{"compound": "orthorhombic BaSr3Sn2O8", "space_group": "Amm2, #38", "method": "TPSS", "remark": "doubtful: it includes the strain energy of another functional's geometry", "energy of mixing ΔE_mix (reference states: Ba2SnO4 and Sr2SnO4, both in space group I4/mmm) [meV per atom]": 7.256}
{"compound": "orthorhombic Ba3SrSn2O8", "space_group": "Amm2, #38", "method": "r2SCAN", "energy of mixing ΔE_mix (reference states: Ba2SnO4 and Sr2SnO4, both in space group I4/mmm) [meV per atom]": 8.256}